DFT results

| Formula | Space group | Method | Atomic volume [Å^3/atom] |
|---|---|---|---|
| tetragonal AgNiVO$_{4}$ (silver nickel vanadium oxide) | P4$_{1}$22 | r²SCAN | 11 |
| rhombohedral Sr$_{5}$TeSe$_{4}$ | R$\bar{3}$m | r²SCAN+rVV10 | 32 |
| Mn4Co4Rh4SnSb3 | P-43m | r²SCAN | 15 |
| orthorhombic NbWO$_{5}$ (niobium tungsten oxide) | Pnma | r²SCAN+U | 14 |
| Cd(NH3)2Cl2 | C2/m | r²SCAN+rVV10 | 12 |
| orthorhombic Sr$_{3}$MgHfN$_{4}$ (strontium magnesium hafnium nitride) | Pnna | r²SCAN+rVV10 | 18 |
| hexagonal CsNi$_{3}$S$_{4}$ (cesium nickel sulfide) | P6/mmm | r²SCAN | 24 |
| orthorhombic ZnIn$_{2}$Ge$_{3}$O$_{10}$ | Amm2 | r²SCAN | 13 |
| triclinic HgC$_{12}$F$_{23}$ | P$\bar{1}$ | rev-vdW-DF2 | 14 |
| rhombohedral Sc$_{2}$Sn$_{3}$Br$_{12}$ (scandium tin bromide) | R3c | r²SCAN+rVV10 | 30 |
| triclinic KBiO(SO$_{4}$) | P$\bar{1}$ | r²SCAN | 16 |
| Ti2GeTe2 | P-3c1 | r²SCAN+D4 | 24 |